1. PrB2O4Cl in P-1: DFT (r2SCAN) electrons per atom (filled shells, Pr 5d) 1.1, band centre from the valence band top (filled shells, Pr 5d) -2.67 eV, electrons per atom (filled shells, B 2p) 1.1, band centre from the valence band top (filled shells, B 2p) -5.35 eV, electrons per atom (filled shells, O 2p) 4.9, band centre from the valence band top (filled shells, O 2p) -3.34 eV
2. Rb2VSe3 in C2/m: r2SCAN+rVV10 electron mass (at 13° from [101]) 2.0 m_e, electron mass (at 8° from [10−1]) 5.5 m_e, electron mass (along b) 8.7 m_e
3. tetragonal calcium indium nitride (Ca8InN4) in I4/m: DFT (r2SCAN) resistivity times mean free path along worst axis 782 ×10⁻¹⁶ Ω m², spin polarisation of current -29 %
4. cubic BaSiF6 (barium hexafluorosilicate) in Fm-3m: DFT (r2SCAN) nearest neighbours (Si–F) 1.69 Å, nearest neighbours (Ba–F) 2.59 Å
5. tetragonal Hf-Pd-Au compound HfPd6Au2 in P42/mnm: DFT (r2SCAN) states at the Fermi level per eV per atom of its element (Hf 5d) 0.37, states at the Fermi level per eV per atom of its element (Pd 4d) 0.30, states at the Fermi level per eV per atom of its element (Au 5d) 0.10
6. tetragonal Ca2FeAsO6 in P4mm: r2SCAN+U formation energy -2.32 eV per atom
7. tetragonal terbium platinum silicide (TbPt2Si2) in I4/mmm: DFT (r2SCAN) plasma frequency 5.29 eV, rms Fermi velocity 5.96 ×10⁵ m/s, resistivity times mean free path 11.1 ×10⁻¹⁶ Ω m², lowest plasma frequency 4.86 eV, highest plasma frequency 6.05 eV, resistivity times mean free path along best axis 9.07 ×10⁻¹⁶ Ω m²
8. monoclinic PdGeSb in P21/c: DFT (r2SCAN) mean interband ε2 from 800 to 2500 nm 35